Calculated properties

PBE+D3(BJ) run on TaWMo2Se8 (space group Pmm2) finished: longest distance from W to its first shell of neighbours = 2.540 Å